{"compound": "Ca2CoIr3Ge4", "space_group": "P-4m2, No. 115", "method": "r2SCAN meta-GGA", "Fermi-level density of states [per eV per atom]": 0.43}
{"compound": "AuIn2Se", "space_group": "Cmc21", "method": "r²SCAN+rVV10", "Fermi-level density of states [per eV per atom]": 0.15}